{"formula": "zinc oxide (ZnO)", "case": "point defect S_O, charge +1, spin 1/2, about C1 symmetry, nucleus: Zn with 3 O at 1.95 to 1.96 Å and 1 S at 2.26 Å, 2.26 Å from the atom with the most spin", "xc": "r2SCAN on HSE06 geometries", "remark": "this charge is never the stable one; not fully relaxed; probably depends on the cell's size; sensitive to the k-mesh; the isotropic part lacks core polarization", "⁶⁷Zn Fermi contact parameter a [MHz]": -6.01, "⁶⁷Zn dipolar hyperfine coupling T (A∥ = a_iso + 2T) [MHz]": -0.99}
{"formula": "α-aluminum oxide", "case": "(Zn_Al–Ga_Al) defect complex, charge 0, spin 1/2, about C1 symmetry, nucleus: Zn with 5 O at 1.91 to 2.16 Å, part of the defect, 2.26 Å from the atom with the most spin", "xc": "DD-PBE0 on HSE06 geometries", "remark": "HSE06, which gave the structure, may spread the hole too far; the isotropic part lacks core polarization", "⁶⁷Zn Fermi contact parameter a [MHz]": -31.9, "⁶⁷Zn dipolar hyperfine coupling T (A∥ = a_iso + 2T) [MHz]": 6.73}
{"formula": "IGZO (InGaZnO4)", "sg": "P2/m", "case": "vanadium dopant on a Ga site, Ga and Zn ordered in rows, charge 0, spin 1, about Cs symmetry, nucleus: Zn with 4 O at 1.98 to 2.00 Å, 3.18 Å from the atom with the most spin, mean of 2 alike", "xc": "PBEsol on HSE06 geometries", "remark": "the isotropic part lacks core polarization", "⁶⁷Zn Fermi contact parameter a [MHz]": 7.49, "⁶⁷Zn dipolar hyperfine coupling T (A∥ = a_iso + 2T) [MHz]": 0.14}